HSE06 hybrid DFT predicts that InGe2Se in P3m1 (carriers: electrons) has a HSE06 minimum same-k energy spacing from the lowest conduction band to the next near the conduction band minimum (up to 5 eV) of 0.37 eV.

HSE06 hybrid DFT gives tetragonal AgZn2AlSe4 in I-42m a HSE06 minimum same-k energy spacing from the lowest conduction band to the next near the conduction band minimum (up to 5 eV) of 1.29 eV.

HSE06 hybrid DFT gives monoclinic InS (indium monosulfide) in C2/m (carriers: electrons) a HSE06 minimum same-k energy spacing from the lowest conduction band to the next near the conduction band minimum (up to 5 eV) of 1.51 eV.

HSE06 hybrid DFT predicts that rhombohedral LuCuCdZnTe4 in R3m (carriers: electrons) has a HSE06 minimum same-k energy spacing from the lowest conduction band to the next near the conduction band minimum (up to 5 eV) of 1.18 eV and a limited electron density-of-states effective mass (HSE06) of 1.33 m₀.

HSE06 hybrid DFT predicts that cubic TaIrGe in F-43m has a HSE06 minimum same-k energy spacing from the lowest conduction band to the next near the conduction band minimum (up to 5 eV) of 0.95 eV.

HSE06 hybrid DFT predicts that trigonal Si6As8Se3 in P31m (carriers: electrons) has a HSE06 minimum same-k energy spacing from the lowest conduction band to the next near the conduction band minimum (up to 5 eV) of 0.02 eV and a limited electron density-of-states effective mass (HSE06) of 1.80 m₀.

HSE06 hybrid DFT predicts that HgB2Se2 in R-3m has a HSE06 minimum same-k energy spacing from the lowest conduction band to the next near the conduction band minimum (up to 5 eV) of 1.39 eV.

HSE06 hybrid DFT gives monoclinic Ba3Si4P6 in P2_1/m a HSE06 minimum same-k energy spacing from the lowest conduction band to the next near the conduction band minimum (up to 5 eV) of 0.44 eV and a limited electron density-of-states effective mass (HSE06) of 0.67 m₀.

HSE06 hybrid DFT gives trigonal BeGaNS in P3m1 a HSE06 minimum same-k energy spacing from the lowest conduction band to the next near the conduction band minimum (up to 5 eV) of 1.12 eV.

HSE06 hybrid DFT predicts that orthorhombic YIn11N12 in Cmc2_1 has a HSE06 minimum same-k energy spacing from the lowest conduction band to the next near the conduction band minimum (up to 5 eV) of 2.62 eV.

HSE06 hybrid DFT gives orthorhombic ScTeI in Pmmn a HSE06 minimum same-k energy spacing from the lowest conduction band to the next near the conduction band minimum (up to 5 eV) of 0.00 eV and a limited electron density-of-states effective mass (HSE06) of 0.79 m₀.

HSE06 hybrid DFT predicts that hexagonal ordered Ga0.5Al0.5Ge0.5Si0.5As in P6_3mc has a HSE06 minimum same-k energy spacing from the lowest conduction band to the next near the conduction band minimum (up to 5 eV) of 0.00 eV and a limited electron density-of-states effective mass (HSE06) of 2.18 m₀.